Crystal; Case; Functional; EA [eV]
Tl2S; 2D slab; WC; 3.5
InS; 2D slab, on the lattice of InSe; DFT-PBEsol; 4.9